DFT results

Calculations on tetragonal lanthanum fluoroselenide with r²SCAN yield a thermal pressure coefficient at room temperature (r2SCAN) of 3.70 MPa/K.